Crystal & Symmetry & Case & Method & Result \\
\hline
Ti3VC3N & R3m, #160 & - & PBEsol+DMFT & long-time d-shell moment in the paramagnet (maximum over sites) 0.133 Bohr magnetons; largest instantaneous d-electron local moment 1.731 Bohr magnetons; quasiparticle mass renormalisation 1.130 \\
MoRu6 & C2/m & -2.4% biaxial strain in the (001) plane & PBEsol+DMFT & long-time d-shell moment in the paramagnet (maximum over sites) 0.128 Bohr magnetons; largest instantaneous d-electron local moment 1.763 Bohr magnetons; quasiparticle mass renormalisation 1.195 \\
TaNb2WC4 & R3m, #160 & R3m order with 20% unlike pairs & PBEsol+DMFT & long-time d-shell moment in the paramagnet (maximum over sites) 0.086 Bohr magnetons; largest instantaneous d-electron local moment 1.658 Bohr magnetons; quasiparticle mass renormalisation 1.030 \\
Co5AgAl6 & Cmmm, #65 & - & PBEsol+DMFT & long-time d-shell moment in the paramagnet (maximum over sites) 0.338 Bohr magnetons; largest instantaneous d-electron local moment 1.360 Bohr magnetons; quasiparticle mass renormalisation 1.625 \\
RhCo3P & Pm-3m, #221 & - & PBEsol+DMFT & long-time d-shell moment in the paramagnet (maximum over sites) 0.732 Bohr magnetons; largest instantaneous d-electron local moment 1.513 Bohr magnetons; quasiparticle mass renormalisation 2.507 \\
Ti3W & Immm, #71 & - & PBEsol+DMFT & long-time d-shell moment in the paramagnet (maximum over sites) 0.165 Bohr magnetons; largest instantaneous d-electron local moment 1.647 Bohr magnetons; quasiparticle mass renormalisation 1.162 \\
Fe3Al & I4/mmm, #139 & -2% biaxial strain in the (001) plane & PBEsol+DMFT & long-time d-shell moment in the paramagnet (maximum over sites) 2.166 Bohr magnetons; largest instantaneous d-electron local moment 2.507 Bohr magnetons \\
VWAs2 & Pmc2_1, #26 & - & PBEsol+DMFT & long-time d-shell moment in the paramagnet (maximum over sites) 0.305 Bohr magnetons; largest instantaneous d-electron local moment 1.893 Bohr magnetons; quasiparticle mass renormalisation 1.226 \\
Co2Pt2Ni & Imm2 & -0.75% biaxial strain in the (001) plane & PBEsol+DMFT & long-time d-shell moment in the paramagnet (maximum over sites) 1.171 Bohr magnetons; largest instantaneous d-electron local moment 1.748 Bohr magnetons; quasiparticle mass renormalisation 2.536 \\
Cs2PdHgBr6 & I4/mmm, #139 & - & PBEsol+DMFT & long-time d-shell moment in the paramagnet (maximum over sites) 0.000 Bohr magnetons; largest instantaneous d-electron local moment 0.821 Bohr magnetons \\
Ba2TiTaO6 & Fm-3m, #225 & at 1.5 GPa & PBEsol+DMFT & long-time d-shell moment in the paramagnet (maximum over sites) 0.353 Bohr magnetons; largest instantaneous d-electron local moment 1.306 Bohr magnetons; quasiparticle mass renormalisation 1.552 \\
CrB-type NbB & Cmcm & - & PBEsol+DMFT & long-time d-shell moment in the paramagnet (maximum over sites) 0.031 Bohr magnetons; largest instantaneous d-electron local moment 1.683 Bohr magnetons; quasiparticle mass renormalisation 1.069 \\
Nb4Zn & Fmmm, #69 & - & PBEsol+DMFT & long-time d-shell moment in the paramagnet (maximum over sites) 0.107 Bohr magnetons; largest instantaneous d-electron local moment 1.755 Bohr magnetons; quasiparticle mass renormalisation 1.105 \\
WFe3Si2 & P4/mmm, #123 & at 12 GPa & PBEsol+DMFT & long-time d-shell moment in the paramagnet (maximum over sites) 0.127 Bohr magnetons; largest instantaneous d-electron local moment 1.622 Bohr magnetons; quasiparticle mass renormalisation 1.234 \\
Co5Al2In & Cmmm, #65 & - & PBEsol+DMFT & long-time d-shell moment in the paramagnet (maximum over sites) 1.680 Bohr magnetons; largest instantaneous d-electron local moment 1.903 Bohr magnetons; quasiparticle mass renormalisation 3.754 \\
Ti5WRu4 & P4/mmm, #123 & - & PBEsol+DMFT & long-time d-shell moment in the paramagnet (maximum over sites) 0.057 Bohr magnetons; largest instantaneous d-electron local moment 1.577 Bohr magnetons; quasiparticle mass renormalisation 1.088 \\